First-principles data

We ran r2SCAN+rVV10 on a surface N atom (bonded to 2 H and Si, and to Zr of the adsorbate; 0.1 Å below the adsorbate-free surface's top heavy atom) beside intact adsorbed Zr(NMe2)4 on NH₂/H-terminated Si(100)-(2×1) (one of each per dimer, all NH₂ on the same side of the dimer row) (coverage 0.85 per nm²) and found that its internuclear distance of the nitrogen-hydrogen bond is 1.02 Å, its internuclear distance of the nitrogen-silicon bond is 1.80 Å and its N–Zr bond length to the adsorbate is 2.59 Å.

We ran PBEsol on polar orthorhombic (Pca21) ZrO2 with Ga on 3.12% of the cation sites and V on 3.12% of the cation sites (stress-free, one quasi-random Zr30GaVO64 cell, uniform polarization reversal with the polar and spacer layers swapping roles) (remark: not checked against measurements) and found that its ΔE_sw (switching barrier) is 19.9 meV per formula unit, its energy of the switched state relative to the initial state, with the dopant sites unchanged is -0.6 meV per formula unit and its P_sp (half the switching charge along c) is 47.4 μC/cm².

We ran rev-vdW-DF2 on the reaction Al(C2H5)(Cp)* → Al(Cp)* + C2H5* on Al-terminated NiAl(100) (remark: this method missed its lab check; an adsorbate's ring lies on the surface, and has nearly left its metal) and found that its E_a from the adsorbed reactant is 0.61 eV.

When Nb migration by the interstitial mechanism in TiSi (space group Pnma) (axes b < c < a) is calculated with RPBE on r2SCAN geometries (remark: not checked against measurements; a lower path may be missing), the migration barrier within the (100) plane is 1.48 eV, the migration energy for three-dimensional diffusion is 1.50 eV, the transition-state solution energy of Nb, highest saddle, vs. elemental bulk Nb is 6.45 eV and the diffusion barrier between interstitial sites, excluding paths that rest on a host atom's site is 0.74 eV.

When Hf(Si)–F(O) in α-quartz SiO₂ (net spin 0 μB at charge +1 and 1 μB at charge 0, in a metastable form at charge +1) is calculated with HISS (remark: it has rearranged away from the named sites; one charge is never the lowest (negative U); this method missed its lab check), the transition level ε(+1/0) measured from the VBM is 6.34 eV and the transition level ε(+1/0) measured down from the CBM is 2.64 eV.

When the reaction Hf-N + H2 → Hf-H + H-N of one molecule with one Hf-N bond in amorphous Hf2Si2O5N2 (at one 2.41 Å bond picked as typical, with the attacked Hf bonded to 5 O and 3 N, and the leaving N to 2 Si and 2 Hf at angles of 90°, 97° and 129° to the bond, at the transition state) is calculated with r2SCAN+rVV10 (remark: a learned potential made the glass; other bonds change too; the attacked bond doesn't fully break; the product is barely a minimum), the separation between the Hf under attack and the departing N is 2.52 Å, the Hf–H distance (attacked atom to the molecule's attacking atom) is 2.32 Å, the H–H separation between the attacking and transferring atoms of the molecule is 0.99 Å and the leaving N–transferred H separation is 1.24 Å.

We ran rev-vdW-DF2 with spin-orbit coupling on a bilayer of GaSe-type GaInSe2 (Se-In-Ga-Se from the bottom) on ZrSe2 in AbC AccA stacking (sites lettered from the bottom, anions in capitals, strained to a common lattice) (remark: not checked against measurements) and found that its E_v(Γ) vs. top-surface vacuum level is -5.451 eV, its layer-projected weight of the valence band maximum (VBM) on layer 1 from the bottom is 94 %, its layer-projected weight of the valence band maximum (VBM) on layer 2 from the bottom is 6 %, its energy of the conduction band bottom at M with the top-side vacuum level set to zero is -5.011 eV, its CBM weight on layer 1 from the bottom is 99 % and its CBM weight on layer 2 from the bottom is 1 %.

When SiMe3(NHSiMe3) adsorbed on chlorinated monoclinic HfO2(-111), with 2.3 terminal Cl and 6.9 bridging Cl per nm² (coverage 0.76 per nm², intact) is calculated with RPBE-D3//r2SCAN+rVV10 (remark: not checked against measurements), the E_ad (negative values indicate attraction to the surface) is -0.61 eV.

When the reaction O-Sn(tBu)(NMe2)2* + H2O → O-Sn(tBu)(NMe2)(OH)* + HNMe2 (co-reactant's ligand exchange; following O-H* + Sn(tBu)(NMe2)3 → O-Sn(tBu)(NMe2)2* + HNMe2; the grafted Sn is bonded to one O and one OH of the surface) on hydroxylated β-Ga₂O₃(010) with 5.8 terminal and 5.8 bridging OH/nm² (1.37 nm² cell) is calculated with r2SCAN+rVV10 (remark: not checked against measurements), the adsorption energy prior to reaction, negative for binding is -0.88 eV, the overall reaction energy, from separated reactants to separated products is 0.21 eV, the ΔE_rxn from the separated reactants to the separated products, at the most favourable site found is -0.52 eV, the reaction energy ΔE, separated reactants → adsorbed products (before desorption) is -0.16 eV and the energy required to desorb the gaseous product is 0.37 eV.

We ran binary-encounter-Bethe (BEB) theory on G0W0 levels//ωB97X-D3(BJ) on gaseous TiH (name: titanium monohydride) (remark: not checked against measurements) and found that its total ionisation cross section σ_ion for 8 eV electrons is 0.346 Å², its total ionisation cross section σ_ion for 10 eV electrons is 1.07 Å², its total ionisation cross section σ_ion for 12 eV electrons is 1.99 Å², its total ionisation cross section σ_ion for 15 eV electrons is 3.11 Å², its total ionisation cross section σ_ion for 20 eV electrons is 4.35 Å² and its total ionisation cross section σ_ion for 30 eV electrons is 5.52 Å².

When adsorbed OH on Mo(110) with preadsorbed I at 6.2 atoms/nm² (1.12 nm² cell) is calculated with r2SCAN+rVV10//rev-vdW-DF2 (remark: the same calculation in rev-vdW-DF2 missed its lab check on clean surfaces), the energy of formation from H₂O(g) and H₂(g) is -1.13 eV and the shift in adsorption energy vs. the clean surface (positive if weaker) is 0.43 eV.

We ran PBE0-D3(BJ) on r2SCAN+rVV10 geometries on the reaction Si-O + CH3OH → Si-OCH3 + H-O of one molecule with one Si-O bond in OSG network (SiCOH) of composition Si₃₀C₁₀O₅₅H₃₀ with a third as many CH3 groups as silicon atoms (mean over 3 typical bonds) (remark: barely checked against measurements; the glass is a bond-switching model; probably about 0.2 eV too low, to judge by coupled cluster on molecules) and found that its transition state energy E_TS (referenced to the free gas and pristine glass) is 1.57 eV and its E_act with respect to the molecule's most favorable state next to the bond is 1.78 eV.

We ran RPBE on VN (space group Fm3̄m) (in shear on (001) along [110], other stresses relaxed) (remark: the same calculation in r2SCAN missed its lab check; in r2SCAN the structure is unstable, or nearly so, even before it's strained; earlier instabilities weren't tested) and found that its ideal shear strength (first maximum of the true stress) is 29.5 GPa.

We ran rev-vdW-DF2//r2SCAN+rVV10 on the reaction Cu* + Br* + TMEDA(g) → Cu vacancy + CuBr(TMEDA)(g) (TMEDA = tetramethylethylenediamine) at a top Cu atom (originally bonded to 3 Br) on (110) CuBr (1.78 nm² cell) (remark: not checked against measurements; the whole slab distorted, so it may not be the real surface) and found that its total reaction energy per atom removed is 0.44 eV.

When the band of the antisymmetric deformation of CH3 bonded to Si (mixed with the antisymmetric deformation of CH3 bonded to N; 7 modes per cell) at the reacting site after the step SiMe3(NMe2) → SiMe3* + NMe2* on bare InP(110) (1.5 nm² cell) is calculated with rev-vdW-DF2 (remark: not checked against measurements; the product may have lower forms), the IR intensity per cell with the field normal to the surface is 4.7 km/mol.

We ran DD-RSH-CAM on the Re(Mg) defect in ordered Mg₀.₅Zn₀.₅Se (space group P4̄m2) (an ordered alloy) (remark: a further charge may be stable) and found that its highest stable defect charge state is 3 e and its lowest value of q among the stable charge states is 0.00 e.

We ran rev-vdW-DF2 on Ru(C2H5)Cp(CO)2_ads → Ru(C2H4)Cp(CO)2_ads + H_ads on Ru(101̄5) precovered with 4.1 nm⁻² C₂H₅ (1.69 nm² cell) (remark: this method missed its lab check on clean surfaces' barriers) and found that its E_a from the adsorbed reactant is 1.10 eV.

When the reaction O-H* + (O)2Zr(C5H5)(NMe2)* → (O)3Zr(C5H5)* + HNMe2 (later ligand exchange; following O-H* + ZrCp(NMe2)3 → O-Zr(C5H5)(NMe2)2* + HNMe2 and then O-H* + O-Zr(C5H5)(NMe2)2* → (O)2Zr(C5H5)(NMe2)* + HNMe2; the grafted Zr is bonded to three O of the surface) on hydroxylated α-Al₂O₃ (0001) with a bridging OH density of 15.3 nm⁻² (1.37 nm² cell) is calculated with HSE06-D3(BJ)//r2SCAN+rVV10 (remark: the proton has already passed before the step; the starting fragment isn't quite the equation's), the calculated initial band gap E_g of the thin slab with its surface states is 5.09 eV, the energy of the slab's highest occupied state with respect to vacuum prior to reaction is -5.95 eV, the position of the initial slab's lowest empty electronic state relative to E_vac is -0.86 eV, the calculated final-state band gap E_g of the thin slab (with surface states, without any gas-phase product) is 5.49 eV, the E_HOMO (slab, vs. vacuum, after reaction, any gas product removed) is -6.47 eV and the post-reaction slab LUMO (vs. vacuum, any volatile product removed) is -0.98 eV.

When an In atom (neighbours O at 2.10, 2.12, 2.15, 2.17 and 2.25 Å; H at 2.30 Å; nearest metal Zn at 3.07 Å; 2.28 Å from the defect) at an O vacancy holding one H (charge 0; as H on metal; the missing O was bonded to 2 In, 1 Ga and 1 Zn; nearest metals Ga at 1.8 Å, Zn at 2.0 Å, In at 2.3 Å, In at 3.6 Å and In at 3.7 Å) in a-InGaZnO₄ model prepared by cooling at 270 K/ps is calculated with HSE06 on r2SCAN geometries (remark: not checked against measurements; a learned potential made the glass; this method's Ga and In couplings were 30 to 70% too small in two measured radicals; the isotropic part lacks core polarization; this form is never the stable one in HSE06), the isotropic hyperfine constant A_iso of ¹¹⁵In is 73.6 MHz, the ¹¹⁵In hyperfine coupling tensor principal component (smallest in magnitude) is 71.5 MHz, the A_mid(¹¹⁵In) (hyperfine principal value of intermediate magnitude) is 72.0 MHz and the ¹¹⁵In hyperfine interaction along the principal axis of strongest coupling is 77.4 MHz.

We ran binary-encounter-Bethe (BEB) theory on G0W0 levels//ωB97X-D3(BJ) on gaseous V(NH2)4 (name: tetraamidovanadium) (remark: not checked against measurements) and found that its total ionisation cross section σ_ion for 8 eV electrons is 0.00247 Å², its total ionisation cross section σ_ion for 10 eV electrons is 0.378 Å², its total ionisation cross section σ_ion for 12 eV electrons is 1.44 Å², its total ionisation cross section σ_ion for 15 eV electrons is 3.40 Å², its total ionisation cross section σ_ion for 20 eV electrons is 6.89 Å² and its total ionisation cross section σ_ion for 30 eV electrons is 11.6 Å².

When an O atom (bonded to 3 Ga; 3.90 Å from the defect) at an O vacancy holding one H (charge -1; as H on metal; the missing O was bonded to 1 In and 2 Ga; nearest metals Ga at 1.4 Å, Ga at 1.6 Å, In at 2.4 Å, Ga at 2.8 Å and Ga at 3.4 Å) in amorphous In-Ga oxide (In:Ga = 1:5) is calculated with HSE06 on r2SCAN geometries (remark: such values missed their lab check; a learned potential made the glass; metals trap two of the electrons, and in HSE06 such forms are almost never as stable as charge +1), the nuclear quadrupole coupling constant C_Q of ¹⁷O is 5.17 MHz.

When a surface O atom (bonded to 3 Zr, and to Ti of the adsorbate; 1.1 Å below the adsorbate-free surface's top heavy atom) beside reacted Ti(OiPr)4 (split into C9H21O3Ti (on O and Zr) and C3H7O (on Zr)) on pristine monoclinic ZrO₂(1̄11) (coverage 0.56 per nm²) is calculated with PBEsol ΔSCF on r2SCAN+rVV10 geometries (remark: its lab check passed, but had no case like this; other products may be lower), the O 1s BE (vs. E_vac of the adsorbate-free surface, one-point calibration to experiment) is 535.35 eV and the O 1s chemical shift referenced to the substrate's own O 1s line is 0.01 eV.

When P on Si's site next to a vacancy of Hf in HfSiO4 (space group I41/amd) (charge 0, spin 1/2, about C1 symmetry, nucleus: O with 1 Si at 1.63 Å and 2 Hf at 2.10 to 2.33 Å, 2.76 Å from the atom with the most spin) is calculated with r2SCAN on HSE06 geometries (remark: this charge is never the stable one; in a test radical the isotropic part was over 25% off the all-electron value), the a_iso(¹⁷O) is -8.05 MHz and the electron–nuclear dipolar coupling constant T for ¹⁷O (A∥ = A_iso + 2T) is -7.20 MHz.

When calcium at the Σ5 (310)[001] symmetric tilt grain boundary in fcc copper (one solute atom per 0.81 nm²) is calculated with r2SCAN (remark: this method missed its lab check), the segregation energy at the most stable site, relative to a substitutional site in bulk Cu (negative = favorable segregation) is -2.08 eV.